- M'-type TaYO4, element: O: r²SCAN, with a core hole average O 1s binding energy (core-hole method) 527.91 eV, ΔEB of O 1s (max − min over sites) 0.34 eV